DFT results

Ga4Te3Se (P-3m1), P-3m1 order with 0% unlike pairs
functional: PET-MAD-S 1.6+D3(BJ) (machine-learned potential)
volume: 28.8 Å³ per atom